Calculated properties

* O vacancy decorated with NH near the interface of amorphous Al2O3 on amorphous SiO2, a-Al2O3 side of interface 1, d = 1.2 Å: HISS (remark: one site in one model; the glass itself may hold the carrier; the passivant doesn't stay bonded at the defect; the same calculation in HSE06 missed its lab check) +3/+2 CTL referenced to the VBM of amorphous Al2O3 0.84 eV